DFT results

We ran PBEsol on O16 P4 Sn3 Sr1 in No. 4 and found that its bulk modulus B is 55 GPa.
When As2 Mn1 O4 in No. 135 is calculated with r2SCAN+U, the bulk modulus B is 56 GPa.
When Pd4 Pt5 Sc5 Sn4 Zn1 in No. 82 is calculated with LDA, the bulk modulus B is 155 GPa.
We ran r2SCAN+rVV10 on Cu2SiTeSe2 in Cc and found that its bulk modulus B is 71 GPa.
When H2 Mg1 O4 Pt1 in No. 12 is calculated with r2SCAN, the bulk modulus B is 110 GPa.
We ran r2SCAN on As1 Lu1 Ni1 in No. 62 and found that its bulk modulus B is 130 GPa.
When B4 Hf3 Pt1 in No. 187 is calculated with r2SCAN, the bulk modulus B is 223 GPa.
When B2 Ge1 Ta4 W1 in No. 140 is calculated with r2SCAN, the bulk modulus B is 266 GPa.
When Al2 Cu1 O4 in No. 74 is calculated with r2SCAN+U, the bulk modulus B is 218 GPa.
We ran r2SCAN on Mg1 O7 S2 in No. 1 and found that its bulk modulus B is 40 GPa.
We ran r2SCAN+rVV10 on Cu1 Ga1 Si1 Te4 in No. 82 and found that its bulk modulus B is 39 GPa.
When Al1 Co1 V8 in No. 123 is calculated with r2SCAN, the bulk modulus B is 145 GPa.
We ran r2SCAN+rVV10 on K2TaNiAs2 in P-4m2 and found that its bulk modulus B is 18 GPa.
When C4 Sc1 Ta1 W2 in No. 166 is calculated with r2SCAN, the bulk modulus B is 311 GPa.
When Ir1 Na2 Ni1 O6 in No. 146 is calculated with r2SCAN+U, the bulk modulus B is 94 GPa.
We ran r2SCAN+rVV10 on As2 Ba2 F1 In1 in No. 132 and found that its bulk modulus B is 43 GPa.